DFT results

According to RPBE on rescaled r²SCAN geometries, an added nitrogen atom in amorphous W64B20N16 (one cell, deepest site, nearby atoms: W (2.07, 2.08, 2.13, 2.25, 2.32 Å), ZPE omitted) (remark: not checked against measurements; a cell of the glass isn't fully settled; a most stable site has a host atom moved to another place, and a lower one may have been missed; a learned potential made the glass) has an absorption energy per atom at the most stable site relative to N2 gas of -0.63 eV.
According to r²SCAN+rVV10, a single Rh atom adsorbed at the B step edge (triangular microfacet) of Pt(111) (remark: this method missed its lab check on barriers; functionals disagree on its spin; the slab's magnetism may be an artefact) has a terrace hopping barrier, upper terrace of 0.199 eV, a migration barrier along the step bottom, by hopping of 0.480 eV, a downhill hopping barrier across the step, from the upper edge of 0.631 eV, an Ehrlich–Schwoebel barrier for hopping (step-descent saddle energy minus terrace saddle energy) of 0.332 eV, a step-descent barrier by exchange, from the upper step edge of 0.488 eV and a step-edge (Ehrlich–Schwoebel) barrier for interlayer exchange, descent saddle minus terrace saddle of 0.190 eV.
At the r2SCAN meta-GGA level, an In atom (bonded to 5 O; to 6 O without the defect; 3.83 Å from the defect) at an O vacancy with one H 2.3 Å away (charge -1; as H on metal; the missing O was bonded to 1 In and 3 Zn; the metals nearest to the vacant site are In at 1.5 Å, Zn at 1.7 Å, Zn at 1.9 Å, Zn at 2.4 Å and Zn at 3.4 Å) in amorphous In-Zn-O with In:Zn = 1:1 (remark: not checked against measurements; a learned potential made the glass; it may ionize in a larger cell; metals trap two of the electrons, and in HSE06 such forms are almost never as stable as charge +1; without the cell's charged background, about 0.2 eV higher per unit of positive charge; with the core hole its sign may differ) shows an initial-state indium 1s core-electron binding energy minus its mean value in the film without defects of 0.15 eV and an initial-state In 1s core-level shift (CLS) from the same atom's binding energy in the pristine structure of 0.34 eV.
At the r2SCAN meta-GGA level, F on O's site in amorphous In-Ga oxide (In:Ga = 1:5) (at an O site originally bonded to Ga at 1.85 Å, Ga at 1.85 Å, Ga at 1.89 Å, Fermi level at the conduction band minimum, against ½F2 and ½O2) (remark: a learned potential made the glass; not checked against measurements; one site in one model; includes a lasting rearrangement of the glass) shows an E^f (q = +1) of -0.16 eV.
According to HSE06 hybrid DFT, the (Cd(Ga) + P(N)) complex in GaN (ground-state structure at each charge state q) (remark: the pair may not be bound; its two charges lie on unlike sites or axes; not checked against measurements) has a Fermi level above EV at which the stable charge state changes between 0 and -1, for a hydrostatic volume change of -1.5% of 1.368 eV, a Fermi level above EV at which the stable charge state changes between 0 and -1, for a hydrostatic volume change of +1.5% of 1.319 eV, an ε(0/-1) − E_VBM at -2% biaxial (001) strain of 1.520 eV, an ε(0/-1) − E_VBM at +2% biaxial (001) strain of 1.064 eV, a (0/-1) charge transition level above the VBM at -1% strain under uniaxial stress along [100], most favorable defect orientation of 1.366 eV and a (0/-1) charge transition level above the VBM at +1% strain under uniaxial stress along [100], most favorable defect orientation of 1.336 eV.
At the HSE06 hybrid DFT level, the (C(Al) + Ga(Al)) complex in α-Al2O3 (charge +2, spin 1/2, about C1 symmetry, nucleus: C with 3 O at 1.28 to 1.30 Å, part of the defect, 2.87 Å from the atom with the most spin) shows a ¹³C Fermi contact term a of -0.08 MHz, a b(¹³C) (where A∥ = a + 2b) of 0.79 MHz and a net spin within the atom's Voronoi cell of 0.000 electrons.
According to HSE06 ΔSCF on r²SCAN+rVV10 geometries, a surface Hf atom (bonded to 6 O, and to Cl of the adsorbate; 1.0 Å below the adsorbate-free surface's top heavy atom) beside reacted TaCl5 (split into Cl4Ta (on Hf and O) and Cl (on Hf)) on pristine (001) facet of m-HfO2 (adsorbate coverage of 0.95 per nm²) (remark: its lab check passed, but had no case like this; the surface is metastable, as it has a lower form; its calibration, in a metal, may not carry over; other products may be lower; less sure for a transition metal in a compound) has a Hf 4f7/2 binding energy (referenced to the vacuum level of the adsorbate-free surface, calibrated to one measured line) of 22.45 eV.
At the rev-vdW-DF2//r²SCAN+rVV10 level, the reaction F(g) → F(surface) on F adsorbed on clean Ir(100), coverage 13.6 nm⁻² (1.18 nm² slab cell) (remark: r2SCAN+rVV10 missed its lab check) shows a mean energy of reaction for building up this coverage from zero of -3.68 eV.
According to RPBE on r²SCAN+rVV10 geometries, a shorted metal-ferroelectric-metal structure of Pca2_1 ZrO2(111) with Ru(0001) as top and bottom electrodes (6 cation planes thick, hcp Ru strained to fit the film, abrupt single-domain model, polarization counted from cubic fluorite, with 1/2 O removed for each outermost cation at its top interface, polarized away from the top interface) (remark: not checked against measurements; includes any change in the interface's reconstruction) has an O extraction energy from the stoichiometric interface (μO from O2 at 0 K, no correction applied) of 3.24 eV per O removed.
According to r²SCAN+rVV10//rev-vdW-DF2, the reaction Rh(CH2CHCH2)(CO)* → Rh(CH2CHCH2)* + CO* on Si-terminated MnP-type RhSi(011) (axes b < a < c) precovered with 6.3 Cl per nm² (slab cell with a surface area of 1.58 nm²) (remark: this method puts whole depositions too far uphill) has a ΔE_rxn (species adsorbed separately) of -0.09 eV.
At the PBEsol on HSE06 geometries level, Cd(Si) in β-Si3N4 (charge 0, spin 1, about Cs symmetry, nucleus: Si with 4 N at 1.71 to 1.73 Å, 1.73 Å from the atom with the most spin, mean of 3 alike) shows a net spin within the atom's Voronoi cell of 0.003 electrons.
According to r²SCAN+rVV10, HfO2:Lu (Pca2₁, 6.25% cation-site substitution, 1.56% of O sites vacant for charge balance) ((111) film, 0% biaxial strain, Hf30Lu2O63 SQS cell, homogeneous polarization switching via the tetragonal phase) has a mean anion displacement between the two polarization states, relative to the cations of 0.542 Å and an anion effective charge Z_eff averaged over its displacement of -1.95 e.
According to r²SCAN with a full core hole, an O atom (of a hydroxyl; neighbours Ga at 1.89 Å (which has 4 O), Ga at 2.14 Å (5 O); H at 0.979 Å; 0.98 Å from the defect) at interstitial H (charge +1; as a hydroxyl; nearest metals Ga at 2.3 Å, Ga at 2.6 Å, Ga at 2.7 Å, Ga at 3.1 Å and Ga at 3.3 Å) in amorphous Ga-Zn oxide (Ga:Zn = 2:1) (1 eV broadening, energy scale calibrated to ZnO's measured peak) (remark: such values missed their lab check; a learned potential made the glass; includes a lasting rearrangement of the glass) has an oxygen K-edge photoabsorption onset (defined by σ reaching 0.25 Mb) of 533.68 eV, an E_centroid (O K-edge XAS, 528–548 eV) of 539.33 eV and a photon energy at the only peak of the oxygen K-edge X-ray absorption spectrum of 536.1 eV.
At the optB88-vdW//rev-vdW-DF2 level, Si3H8* dissociation to SiH3SiHSiH3* and H* on the Ni/Si-terminated NiSi(111) surface at a preadsorbed PF3 coverage of 2.6 nm⁻² (slab cell with a surface area of 1.16 nm²) (remark: the same calculation in rev-vdW-DF2 missed its lab check on clean surfaces' barriers; an adsorbed state may be short-lived) shows an activation energy from the adsorbed reactant of 0.39 eV.
According to DD-r²SCAN, Mo on Ga's site in β-Ga2O3 (space group C2/m) (on the Ga site with 4 O neighbours at a mean 1.84 Å, net spin 0 μB at charge +3 and 1 μB at charge +2, in a metastable form at charge +2) (remark: such values missed their lab check) has a vertical emission energy for radiative electron capture at charge state +3 of 1.97 eV and a vertical optical transition energy for electron ionization at q = +2 of 4.59 eV.
At the RPBE//r²SCAN+rVV10 level, the etch step (*Si)2(*SiH)Si(OH) + HBr(g) → (*Si)2(*SiH)SiBr + H2O(g) (HBr replacing OH) on half-OH, half-H terminated Si(100)-(2×1) surface (one of each per dimer, every OH on the same side of the row) (1.18 nm² slab cell) (remark: r2SCAN+rVV10 missed its lab check on barriers; a higher saddle may lie on the way; the saddle covers only a later part of the step; the surface is metastable, as it has a lower form) shows a reaction barrier with respect to the adsorbed reactant of 0.67 eV.
According to optB88-vdW on rev-vdW-DF2 geometries, an ordered monolayer of the carboxylic acid C7H6O2 (R-COOH → RCOO* + ½ H2, R = phenyl) on clean silver (111) surface (remark: this kind of calculation missed its lab check) has a grafting density giving the lowest per-molecule energy (of 3.47, 3.97 and 4.63) of 4.63 molecules/nm².
At the r²SCAN+rVV10 level, Pt on Pb's site in rock-salt PbSe (space group Fm-3m) shows a net atomic charge of Pt from Bader analysis, defect charge state +2 of 0.29 e and a net atomic charge of Pt from Bader analysis, defect charge state 0 of 0.10 e.
At the rev-vdW-DF2 on r²SCAN+rVV10 geometries level, the reaction Al-O + H2 → Al-H + H-O of one molecule with one Al-O bond in glassy LaAlO3 (attack at Al with 4 O nearest neighbors, breaking a typical 1.78 Å bond to O, which has 2 Al and 1 La neighbors and bond angles of 114° and 122° with that bond) (remark: barely checked against measurements; a learned potential made the glass; other bonds change too; probably about 0.2 eV too low, to judge by coupled cluster on molecules; the search is unsure in glasses with a metal; includes the molecule's move from another atom, where it may react more easily) shows a barrier to reaction from the molecule's energetically most favourable state beside the bond of 1.94 eV.
According to LAK on r²SCAN geometries, an O atom (bonded to 3 In and 1 Zn at 2.04 to 2.17 Å) (the lower in coupling of 2 such) in amorphous In-Zn oxide (In:Zn = 2:1) (defect-free, quenched sample 5) (remark: such values missed their lab check; a learned potential made the glass; the sign means little, as η is near 1) has a nuclear quadrupole coupling constant C_Q of ¹⁷O of 0.83 MHz.
At the HSE06 hybrid DFT level, an interstitial O atom near the interface of a SiO2 layer on Si(111) (0.4 Å into the Si from interface 2, bonded to 2 Si at charge 0) (remark: one site in one model; shallow levels aren't counted) shows a charge state of lowest formation energy over the whole Si band gap of 0.00 e.
According to HSE06 on r²SCAN+rVV10 geometries, (Ca, Ti) co-doped layered hexagonal GaN with 8.33% Ca and 8.33% Ti on the cation sites, layers held flat (lattice-matched in plane to wurtzite (0001), biaxially strained by -2%, one SQS supercell (Ga40Ca4Ti4N48)) (remark: this method missed its lab check) has a calculated electronic band gap (counting any defect levels) of 2.90 eV.
According to ωB97M-V//ωB97X-D3(BJ), the gas-phase reaction RuCp2 + Si(OH)(OSiH3)3 → RuCp(OH) + Si(OSiH3)3(cyclo[CHCHCHCHCH]) (second reactant: a molecular model of a lone silanol; surface modeled: silica) (remark: another of the model's groups binds in the highest saddle, which may lie too low) has a transmission coefficient κ (Eckart tunneling, highest TS, 100 °C) of 1, a transmission coefficient κ (Eckart tunneling, highest TS, 200 °C) of 1, a transmission coefficient κ (Eckart tunneling, highest TS, 300 °C) of 1 and a transmission coefficient κ (Eckart tunneling, highest TS, 400 °C) of 1.
At the r²SCAN+rVV10 level, interstitial F at the coincidence interface of B20 CoSi(001) with two sheets of graphene (1 solute atom/0.77 nm², supercell matching 4:15 surface cells, rotation θ = 15°, ε(graphene) = 0.8%, -3%) (remark: not checked against measurements; an idealized interface, with no sites tried inside the graphene; r2SCAN probably overstates its magnetism; may not be fully relaxed; the host has moments that may be an artifact; the interface was relaxed in a higher electronic state) shows an energy to move a solute from an interstitial site in bulk CoSi to the CoSi fracture surface (negative if bound) of -6.47 eV.
According to r²SCAN+rVV10, one Sc atom on a free-standing graphene membrane with a F-terminated nanopore made by removing one six-membered ring, with 6 rim atoms bearing one F each (at the saddle point for penetration through the sheet) has a sheet deformation energy of 2.51 eV.
According to r2SCAN meta-GGA, vacant O site near the boundary between non-crystalline La2O3 and non-crystalline SiO2 (a-La2O3 side, 1.5 Å from interface 2, site with 4 La nearest neighbors) (remark: one site in one model; a metastable level in HSE06; the glass itself may hold the carrier; a lower electronic state wasn't relaxed; a nearby site is lower; a lower state of another sort isn't counted; not converged with the cell's size; a lower structure may be missing; the same calculation in HSE06 missed its lab check) has an ε(+2/0) − E_VBM, a-La2O3 of 2.76 eV.
At the HSE06 hybrid DFT level, a F substitutional on C adjacent to a vanadium substitutional on Si in 4H-SiC (space group #186) (4H polytype, charge 0, spin 1, on the hexagonal site of Si and the quasi-cubic site of C, about Cs symmetry, nucleus: F with 1 Si at 1.65 Å and 1 V at 1.95 Å, part of the defect, 1.95 Å from the atom with the most spin) shows a net spin within the atom's Voronoi cell of 0.044 electrons and a l = 1 component of the spin population in the atom's PAW sphere of 0.008 electrons.
At the r2SCAN meta-GGA level, interstitial H near the interface of nitrided SiO2 on 4H-SiC(11-20) (d = 2.1 Å from interface 1 into a-SiO2, bonding: 1 N (q = +1), 1 Si (q = -1)) (remark: one site in one model; shallow levels aren't counted; its depth differs with its charge) shows a favoured charge state with the Fermi energy at the 4H-SiC VBM of 1 e and a most stable charge state when EF lies at the CBM of 4H-SiC of -1 e.
At the r²SCAN+rVV10 level, SiMe2(NMe2)2 adsorbed on θ-TaN(0001), with a full layer of NH in the places of the next N (molecularly adsorbed at 1.12 per nm²) (remark: an idealized termination) shows a smallest interatomic distance between non-bonded adsorbate H and surface H atoms of 2.04 Å, a largest Δd(Si-N) on adsorption of 0.026 Å and a largest Δd(C-N) on adsorption of 0.010 Å.
At the r²SCAN+rVV10 on rescaled r²SCAN geometries level, F(i) in ZrSi2 (space group #63) (in equilibrium with HF and H2 at 1 bar each, compound phases excluded) (remark: not checked against measurements) shows a log10 of the fluorine solubility (atoms per host atom) at 100 °C of -29.2, a log10 of the fluorine solubility (atoms per host atom) at 400 °C of -18.3 and a log10 of the fluorine solubility (atoms per host atom) at 800 °C of -13.2.
At the PBEsol on HSE06 geometries level, the (B(Si) + F(O)) complex in sinoite (Si2N2O) (charge -1, spin 1/2, about C1 symmetry, nucleus: N with 3 Si at 1.70 to 1.80 Å, 1.8 Å from the atom with the most spin) (remark: this charge is never the stable one) shows a ¹⁴N Fermi contact hyperfine constant of 7.09 MHz, a ¹⁴N anisotropic hyperfine constant b (A∥ = a + 2b) of 0.72 MHz, a ¹⁴N nuclear quadrupole coupling constant of -2.20 MHz and a net spin within the atom's Voronoi cell of 0.017 electrons.
According to PBE0-D3(BJ)/SMD//B3LYP-D4 with 12 explicit outer waters, the aqueous equilibrium [MoO2(C2HO4)2(H2O)] + C2H2O4 ⇌ [MoO2(C2HO4)2(C2H2O4)] + H2O (ligand, in any protonation state: oxalate) (remark: not checked against measurements, and ωB97M-V/SMD's mean absolute error on binding constants is 2.5 log units) has a decadic logarithm of Keq at 25 °C of -6.7.